Q: What does r2SCAN give for Rh$_2$Cu (P-3m1, #164)?
A: The elastic shear modulus is 110 GPa, the Young's modulus is 286 GPa, the Poisson ratio (ν) is 0.30, the mass density is 11.3 g/cc, the bulk modulus −V(∂P/∂V) is 235 GPa and the universal anisotropy index A^U is 0.76.

Q: What does r2SCAN give for La2PdPt2 (Immm) (remark: metallic, and in good metals electrons carry most of the heat)?
A: The B/G ratio is 3.65, the v$_l$ is 3.48 km s⁻¹, the shear-wave speed c$_s$ is 1.56 km s⁻¹, the average sound velocity is 1.76 km s⁻¹, the Debye temperature θ$_D$ is 184 K and the minimum lattice contribution to the thermal conductivity is 0.45 W/mK.

Q: What does r2SCAN give for Sr$_2$LaPd$_2$ (P4/mbm, #127)?
A: The electronic DOS at the Fermi energy is 0.72 per eV per atom.

Task: estimate the r2SCAN result for Sr2Mg3AgSn4 (P-4m2).
Answer: ⟨V$_{Bader}$⟩(Sr) 22.2 Å³, ⟨V$_{Bader}$⟩(Mg) 8.3 Å³, ⟨V$_{Bader}$⟩(Ag) 26.8 Å³ and ⟨V$_{Bader}$⟩(Sn) 44.3 Å³